{"formula": "clean InP(110)", "case": "reaction Ga(C2H5)3(g) → Ga(C2H5)2* + C2H5* (dissociative adsorption; Ga(C2H5)2 goes to the P atom and C2H5 to the In atom) at two top atoms that face each other across a trough (bare In and bare P), 1.47 nm² cell", "xc": "rev-vdW-DF2//r2SCAN+rVV10", "remark": "r2SCAN+rVV10 missed its lab check on barriers", "barrier height referenced to the adsorbed state [eV]": 0.10, "TS energy vs. separated reactants [eV]": -1.17, "backward reaction barrier [eV]": 0.06, "maximum uphill energy along the reaction pathway, from any state to any later one [eV]": 0.10}
{"formula": "α-cristobalite SiO2(101) with 4.9 single silanols per nm²", "case": "reaction O-GaMe2* + glycol → O-GaMe(OCH2CH2OH)* + CH4 (co-reactant's ligand exchange; following O-H* + GaMe3 → O-GaMe2* + CH4; the grafted Ga is bonded to one O and one OH of the surface), 1.63 nm² cell", "xc": "HSE06-D3(BJ)//r2SCAN+rVV10 with a CCSD(T) cluster correction", "remark": "not checked against measurements", "overall reaction energy ΔE (isolated reactants → isolated products) [eV]": -0.82, "ΔE_rxn from separated reactants to products still adsorbed on the surface [eV]": -1.05, "E_des of the gas-phase product [eV]": 0.23}
{"formula": "gas-phase conversion of TaCl4I to TaCl3I2 via protonolysis by HI with release of HCl", "xc": "PBE0-D3(BJ)//ωB97X-D3(BJ)", "remark": "the same calculation in ωB97M-V missed its lab check on transition metals' reaction enthalpies", "enthalpy change from reactants to products at 298 K [kJ/mol]": 9.5}
{"formula": "an N dangling bond (backed by two Si and one Ga) with added H near the interface of Si3N4 on the polar faces of Al0.25Ga0.75N", "case": "1.1 Å into the amorphous Si3N4 from interface 1, the metal face, (0001), of Al0.25Ga0.75N against Si3N4", "xc": "DFT (r2SCAN)", "remark": "one site in one model; a lower structure may be missing; not checked against measurements", "hydrogen binding energy (positive when bound, relative to the free atom) for a charge-conserving reaction at q = 0 [eV]": 4.03, "E_bind(H) (isolated-atom reference, exothermic positive, EF at midgap of Al0.25Ga0.75N) [eV]": 3.92, "energy released on binding a free H atom with the Fermi level at the bottom of the Al0.25Ga0.75N conduction band [eV]": 2.47}
{"formula": "amorphous InZnO_x (In/Zn = 2/1)", "case": "O atom (bonded to 3 In and 1 Zn; to 3 In without the defect; 3.94 Å from the defect) at interstitial H (charge -1; as H on metal; nearest metals In at 1.9 Å, In at 1.9 Å, In at 2.5 Å, In at 3.1 Å and In at 3.4 Å)", "xc": "HSE06 on r2SCAN geometries", "remark": "such values missed their lab check; a learned potential made the glass; the structure isn't a minimum in HSE06; usually not the lowest form at this charge; includes a lasting rearrangement of the glass", "electric quadrupole coupling constant C_Q of the O-17 nucleus [MHz]": 4.43}
{"formula": "cubic indium(III) oxide", "case": "Li_In center, C2-symmetric In site, charge +1, 1 unpaired electron, no free-carrier scattering, 1e20 defects/cm³", "xc": "PBEsol (partly with r2SCAN force constants) + T-matrix and Boltzmann transport", "remark": "the same calculation in r2SCAN missed its lab check on dopants that give free carriers; the defect's scattering is probably a little low; leaves out scattering by the defect's spin or reorientation", "average phonon-defect scattering rate at 0.5 THz [ns⁻¹]": 0.33, "average phonon-defect scattering rate at 1 THz [ns⁻¹]": 6.1, "average phonon-defect scattering rate at 1.5 THz [ns⁻¹]": 42, "average phonon-defect scattering rate at 2 THz [ns⁻¹]": 82, "average phonon-defect scattering rate at 3 THz [ns⁻¹]": 100, "average phonon-defect scattering rate at 4 THz [ns⁻¹]": 120}
{"formula": "antipolar orthorhombic (Pbca) Hf0.75Zr0.25O2 with Ti on 6.25% of the cation sites", "case": "stress-free, one quasi-random Hf23Zr7Ti2O64 cell", "xc": "r2SCAN+rVV10", "mean Bader charge on Ti atoms [e]": 2.36, "mean Bader charge on Hf atoms [e]": 2.73, "mean Bader charge on Zr atoms [e]": 2.69, "mean Bader charge on O atoms [e]": -1.35}
{"formula": "gas-phase protolysis Rh(MeCp)(chd) + PH3 → Rh(PH2)(chd) + MeCpH", "case": "MeCpH: 1-methylcyclopentadiene, chd: 1,3-cyclohexadiene", "xc": "PW6B95-D3(BJ)//ωB97X-D3(BJ)", "remark": "the same calculation in ωB97M-V missed its lab check on activation energies; the saddle lies below the separated products", "activation enthalpy at 298 K relative to the separated reactants on the singlet surface [kJ/mol]": 122.3}
{"formula": "cadmium telluride", "case": "Gd_Cd center, with the pure elements as reservoirs", "xc": "hybrid DFT (HSE06)", "remark": "the guest's 4f shell is frozen; not checked against measurements", "defect formation energy at mid-gap [eV]": -1.75, "energetically most favorable charge state, Fermi level halfway between VBM and CBM [e]": 1, "E_form at the VBM (q = +1) [eV]": -2.54}
{"formula": "gas-phase dissociation Co(vtms)(CO)(NO)⁺ (rearranged) → Co(CO)(NO) + SiMe3(vinyl)⁺", "case": "vtms: vinyltrimethylsilane", "xc": "ωB97M-V//ωB97X-D3(BJ)", "remark": "not checked against measurements; spin-contaminated", "reaction energy for dissociation at 0 K [eV]": 3.79}
{"formula": "the gas-phase dissociation Mg(OiPr)2⁻ → Mg(OiPr) + OiPr⁻", "xc": "ωB97M-V//ωB97X-D3(BJ)", "remark": "not checked against measurements", "reaction energy for dissociation at 0 K [eV]": 2.71}
{"formula": "bare β-Si3N4(10-10)", "case": "surface N atom (bonded to 3 Si; 2.0 Å below the adsorbate-free surface's top heavy atom; N-Si 1.73 to 1.75 Å) beside intact adsorbed SiMe3(NMe2), coverage 0.76 per nm²", "xc": "HSE06 ΔSCF on r2SCAN+rVV10 geometries", "remark": "its lab check passed, but had no case like this; a bond of the surface opens", "BE(N 1s) relative to E_vac of the surface prior to adsorption (single-line experimental calibration) [eV]": 403.02, "N 1s binding energy shift relative to the substrate peak [eV]": -0.57}
{"formula": "single Co adatom at a type-A step edge (square microfacet) of Mg(0001)", "xc": "transition-state theory on RPBE with r2SCAN+rVV10's prefactor", "remark": "the same calculation in r2SCAN+rVV10 missed its lab check on barriers; the adatom is metastable, as it's lower once it enters or rearranges the surface; the prefactor is assumed, and may be tenfold off; only a scale, as the barrier is under 3 kT", "step-edge exchange rate per path for adatom descent at 25 °C [s⁻¹]": 9.3e+11, "step-edge exchange rate per path for adatom descent at 100 °C [s⁻¹]": 1e+12, "step-edge exchange rate per path for adatom descent at 250 °C [s⁻¹]": 1.2e+12, "step-edge exchange rate per path for adatom descent at 400 °C [s⁻¹]": 1.3e+12}
{"formula": "zinc(II) oxide", "case": "(N_O + S_O) complex, charge +2, spin 1/2, about C1 symmetry, nucleus: Zn with 3 O at 1.92 to 1.95 Å and 1 S at 2.33 Å, 3.24 Å from the atom with the most spin", "xc": "hybrid DFT (HSE06)", "remark": "the isotropic part lacks core polarization", "isotropic part of the zinc-67 hyperfine coupling [MHz]": -5.61, "b(⁶⁷Zn) (hyperfine convention A∥ = a + 2b) [MHz]": 0.78}
{"formula": "rutile stannic oxide", "sg": "P4_2/mnm", "case": "Zn_Sn center, charge +1, spin 3/2, about Cs symmetry, nucleus: O with 2 Sn at 2.15 to 2.16 Å and 1 Zn at 2.36 Å, with the most spin, mean of 2 alike", "xc": "hybrid DFT (HSE06)", "remark": "a lower, rearranged state exists", "PAW-sphere p spin population of the atom [electrons]": 0.734}
{"formula": "amorphous In-Zn oxide (In:Zn = 1:2)", "case": "O atom (neighbours Zn at 2.07 Å (which has 3 O), Zn at 2.07 Å (4 O), Zn at 2.11 Å (5 O), Zn at 2.13 Å (5 O), Zn at 2.32 Å (5 O); 2.67 Å from the defect) at an O vacancy (charge 0; the missing O was bonded to 4 Zn; nearest metals Zn at 1.4 Å, Zn at 1.6 Å, Zn at 1.7 Å, Zn at 2.3 Å and Zn at 3.1 Å)", "xc": "DFT (r2SCAN)", "remark": "such values missed their lab check; a learned potential made the glass", "electric quadrupole coupling constant C_Q of the O-17 nucleus [MHz]": -2.19, "EFG asymmetry parameter η": 0.73}